NbW3Se6Te2 (Pm) / HISS / density of states within about 0.4 eV of the Fermi energy 0.179 states/eV per atom
Ti2In5 (P4/mbm), thallium substitutional on indium (site 1 of 2), 1 in 20 / DFT (LDA) / density of states within about 0.4 eV of the Fermi energy 0.694 states/eV per atom
Hf2Ta5C7 (R-3m), tungsten substitutional on tantalum (site 1 of 3), 20% W / DFT (r2SCAN) / density of states within about 0.4 eV of the Fermi energy 0.275 states/eV per atom
Ba2MgGa4Al3 (C222), In substituting for Ga (site 3 of 3), 1 in 12 / hybrid DFT (HSE06) / density of states within about 0.4 eV of the Fermi energy 0.252 states/eV per atom
CaAu2Zn2Ga2 (R-3m), Ag substituting for Au, 25% Ag / DFT (r2SCAN) / density of states within about 0.4 eV of the Fermi energy 0.354 states/eV per atom
Hf3NbS8 (P-3m1) / optB88-vdW / density of states within about 0.4 eV of the Fermi energy 0.219 states/eV per atom
MnGaGe (P4/nmm), Fe substituting for Mn, 1 in 8 / hybrid DFT (HSE06) / density of states within about 0.4 eV of the Fermi energy 0.269 states/eV per atom / spin polarisation near the Fermi level -15.35 % / net spin magnetisation per cell 27.02 μ_B / maximum local spin moment 3.837 μ_B
Ga3Al2N3As2 (R3m), Sn substituting for As (next to 4 Ga), 25% Sn / DFT-PBEsol / density of states within about 0.4 eV of the Fermi energy 0.225 states/eV per atom